At the SevenNet-l3i5 (machine-learned potential) level, InCoRh2 (#139) (remark: doubtful: it relaxed to a cell whose proportions differ from the given one's by over 8%) shows a polycrystalline shear modulus in the Voigt-Reuss-Hill approximation of 25.92 GPa, a Young's modulus (Voigt–Reuss–Hill average) of 73.61 GPa, an elastic constant C11 of 227.3 GPa, an elastic constant C12 of 80.79 GPa, an elastic constant C13 of 157.2 GPa and an elastic constant C33 of 164.1 GPa.
According to Stillinger-Weber (force field), ZnHg2Cd3S6 (#156) has a polycrystalline shear modulus in the Voigt-Reuss-Hill approximation of 34.31 GPa, a Young's modulus (Voigt–Reuss–Hill average) of 88.50 GPa, an elastic constant C11 of 119.5 GPa, an elastic constant C12 of 46.88 GPa, an elastic constant C13 of 43.61 GPa and an elastic constant C33 of 124.0 GPa.
According to PET-OMat-S (machine-learned potential), Fe5GaAl2 (P42/mmc) has a polycrystalline shear modulus in the Voigt-Reuss-Hill approximation of 59.48 GPa, a Young's modulus (Voigt–Reuss–Hill average) of 146.1 GPa, a frequency of the highest optical mode at Γ in the computed cell of 381.7 cm-1, an E − E(I4/mmm ordering) of 1.503 meV per atom and a ν (Hill average) of 0.228.
At the PET-OMat-S (machine-learned potential) level, Al5Ni2Co2Pt (#160) shows a polycrystalline shear modulus in the Voigt-Reuss-Hill approximation of 45.23 GPa, a Young's modulus (Voigt–Reuss–Hill average) of 124.3 GPa, an elastic constant C11 of 276.3 GPa, an elastic constant C12 of 122.0 GPa, an elastic constant C13 of 94.72 GPa and an elastic constant C33 of 301.5 GPa.
At the DFT-PBEsol level, Ag5Mg4Sr (#123) shows a polycrystalline shear modulus in the Voigt-Reuss-Hill approximation of 23.40 GPa, a Young's modulus (Voigt–Reuss–Hill average) of 62.01 GPa, an elastic constant C11 of 69.00 GPa, an elastic constant C12 of 50.32 GPa, an elastic constant C13 of 51.09 GPa and an elastic constant C33 of 95.73 GPa.
At the HISS level, CuHfSi2 (#129) shows a polycrystalline shear modulus in the Voigt-Reuss-Hill approximation of 95.25 GPa, a Young's modulus (Voigt–Reuss–Hill average) of 234.9 GPa, an elastic constant C11 of 245.7 GPa, an elastic constant C12 of 118.0 GPa, an elastic constant C13 of 101.0 GPa and an elastic constant C33 of 199.1 GPa.
At the PET-MAD-S 1.6 (machine-learned potential) level, SnIrBa (#129) shows a polycrystalline shear modulus in the Voigt-Reuss-Hill approximation of 21.31 GPa, a Young's modulus (Voigt–Reuss–Hill average) of 53.25 GPa, an elastic constant C11 of 85.42 GPa, an elastic constant C12 of 17.37 GPa, an elastic constant C13 of 23.67 GPa and an elastic constant C33 of 38.17 GPa.
At the MACE-MPA-0 (machine-learned potential) level, ZrPtO4 (I41md) shows a polycrystalline shear modulus in the Voigt-Reuss-Hill approximation of 58.48 GPa, a Young's modulus (Voigt–Reuss–Hill average) of 159.2 GPa, an elastic constant C11 of 343.5 GPa, an elastic constant C12 of 45.34 GPa, an elastic constant C13 of 160.7 GPa and an elastic constant C33 of 320.9 GPa.
At the MACE-MPA-0 (machine-learned potential) level, ErPS4 (#141) shows a polycrystalline shear modulus in the Voigt-Reuss-Hill approximation of 14.72 GPa, a Young's modulus (Voigt–Reuss–Hill average) of 39.70 GPa, an elastic constant C11 of 65.64 GPa, an elastic constant C12 of 14.31 GPa, an elastic constant C13 of 35.24 GPa and an elastic constant C33 of 130.4 GPa.
At the EAM (force field) level, Ti2PtPd (#6) (remark: doubtful) shows a polycrystalline shear modulus in the Voigt-Reuss-Hill approximation of 35.42 GPa, a Young's modulus (Voigt–Reuss–Hill average) of 98.60 GPa, a ν (Hill average) of 0.392, a longitudinal acoustic velocity (polycrystalline average) of 4.452 km/s, an aggregate shear-wave velocity VS of 1.876 km/s and a Debye temperature from elastic wave velocities of 248.6 K.
According to EAM (force field), CoPt7 (Fm-3m) has a polycrystalline shear modulus in the Voigt-Reuss-Hill approximation of 76.29 GPa, a Young's modulus (Voigt–Reuss–Hill average) of 210.4 GPa, an elastic constant C11 of 361.1 GPa, an elastic constant C12 of 254.4 GPa, an elastic constant C44 of 96.94 GPa and a ν (Hill average) of 0.379.
At the rVV10 level, C18F12 (#15) shows a polycrystalline shear modulus in the Voigt-Reuss-Hill approximation of 3.80 GPa, a Young's modulus (Voigt–Reuss–Hill average) of 10.30 GPa and a ν (Hill average) of 0.354.
At the PET-MAD-S 1.6 (machine-learned potential) level, AlScAg2S2Te2 (#5) shows a polycrystalline shear modulus in the Voigt-Reuss-Hill approximation of 12.39 GPa, a Young's modulus (Voigt–Reuss–Hill average) of 34.24 GPa, a ν (Hill average) of 0.381, a longitudinal acoustic velocity (polycrystalline average) of 3.729 km/s, an aggregate shear-wave velocity VS of 1.633 km/s and a Debye temperature from elastic wave velocities of 182.7 K.
According to DFT-PBEsol, CsRbPtC2 (P3m1) has a polycrystalline shear modulus in the Voigt-Reuss-Hill approximation of 16.33 GPa, a Young's modulus (Voigt–Reuss–Hill average) of 42.97 GPa, an elastic constant C11 of 35.99 GPa, an elastic constant C12 of 19.08 GPa and an elastic constant C13 of 10.64 GPa.
At the SevenNet-l3i5 (machine-learned potential) level, Mo2La2C3 (#12) shows a polycrystalline shear modulus in the Voigt-Reuss-Hill approximation of 30.03 GPa, a Young's modulus (Voigt–Reuss–Hill average) of 82.43 GPa, a ν (Hill average) of 0.372, a longitudinal acoustic velocity (polycrystalline average) of 4.621 km/s, an aggregate shear-wave velocity VS of 2.084 km/s and a Debye temperature from elastic wave velocities of 270.3 K.
According to DFT-PBEsol, Al4ZnAs4Te (#160) (in the ZnAl4As4Se lattice) has a polycrystalline shear modulus in the Voigt-Reuss-Hill approximation of 35.73 GPa, a Young's modulus (Voigt–Reuss–Hill average) of 93.44 GPa, an elastic constant C11 of 136.8 GPa, an elastic constant C12 of 56.94 GPa and an elastic constant C13 of 49.23 GPa.
At the PET-OMat-S (machine-learned potential) level, Sc2MnGeO6 (R3) shows a polycrystalline shear modulus in the Voigt-Reuss-Hill approximation of 68.23 GPa, a Young's modulus (Voigt–Reuss–Hill average) of 179.1 GPa, an elastic constant C11 of 283.5 GPa, an elastic constant C12 of 141.6 GPa, an elastic constant C13 of 98.04 GPa and an elastic constant C33 of 214.8 GPa.
According to PET-MAD-S 1.6 (machine-learned potential), GaV2C (#166) has a polycrystalline shear modulus in the Voigt-Reuss-Hill approximation of 103.4 GPa, a Young's modulus (Voigt–Reuss–Hill average) of 251.9 GPa, an elastic constant C11 of 280.8 GPa, an elastic constant C12 of 47.70 GPa, an elastic constant C13 of 102.5 GPa and an elastic constant C33 of 283.1 GPa.
At the PET-OMat-S (machine-learned potential) level, Pb5Ti3 (#47) shows a polycrystalline shear modulus in the Voigt-Reuss-Hill approximation of 13.83 GPa, a Young's modulus (Voigt–Reuss–Hill average) of 38.53 GPa, a ν (Hill average) of 0.393, a longitudinal acoustic velocity (polycrystalline average) of 2.806 km/s, an aggregate shear-wave velocity VS of 1.177 km/s and a Debye temperature from elastic wave velocities of 136.4 K.
At the PET-OMat-S (machine-learned potential) level, AlLiYLa (#99) shows a polycrystalline shear modulus in the Voigt-Reuss-Hill approximation of 23.70 GPa, a Young's modulus (Voigt–Reuss–Hill average) of 58.74 GPa, an elastic constant C11 of 59.66 GPa, an elastic constant C12 of 28.17 GPa, an elastic constant C13 of 28.50 GPa and an elastic constant C33 of 49.79 GPa.
According to SevenNet-0 (machine-learned potential), Ti2GeSiO8 (I-4) has a polycrystalline shear modulus in the Voigt-Reuss-Hill approximation of 48.76 GPa, a Young's modulus (Voigt–Reuss–Hill average) of 135.2 GPa, an elastic constant C11 of 398.2 GPa, an elastic constant C12 of 212.6 GPa, an elastic constant C13 of 132.0 GPa and an elastic constant C33 of 199.3 GPa.
According to SevenNet-0 (machine-learned potential), Al3CuCo2 (#156) has a polycrystalline shear modulus in the Voigt-Reuss-Hill approximation of 35.85 GPa, a Young's modulus (Voigt–Reuss–Hill average) of 97.34 GPa, an elastic constant C11 of 171.8 GPa, an elastic constant C12 of 98.75 GPa, an elastic constant C13 of 71.70 GPa and an elastic constant C33 of 198.5 GPa.
At the MACE-MPA-0 (machine-learned potential) level, PtNiOCl2 (#15) (remark: doubtful: it relaxed to a cell whose proportions differ from the given one's by over 8%) shows a polycrystalline shear modulus in the Voigt-Reuss-Hill approximation of 8.64 GPa, a Young's modulus (Voigt–Reuss–Hill average) of 23.42 GPa, a ν (Hill average) of 0.355, a longitudinal acoustic velocity (polycrystalline average) of 2.697 km/s, an aggregate shear-wave velocity VS of 1.279 km/s and a Debye temperature from elastic wave velocities of 154.3 K.
According to EAM (force field), Al5Co2Ta (#139) (remark: doubtful: it relaxed to a cell whose proportions differ from the given one's by over 8%) has a polycrystalline shear modulus in the Voigt-Reuss-Hill approximation of 29.60 GPa, a Young's modulus (Voigt–Reuss–Hill average) of 82.16 GPa, an elastic constant C11 of 150.7 GPa, an elastic constant C12 of 129.0 GPa, an elastic constant C13 of 115.9 GPa and an elastic constant C33 of 118.2 GPa.